[r2SCAN+rVV10] film of cubic C(111) on trigonal SnSe₂(0001): minimum distance across the interface d_min = 2.05 Å
[r2SCAN+rVV10 with HSE06 band edges] Fd-3m PrMg2(111) on P63mc GaN(10-10) (remark: this method failed a lab check: a barrier's change between two metals on one substrate; 4f levels left out): barrier height Φ_Bn = 0.622 eV, barrier height Φ_Bp = 2.58 eV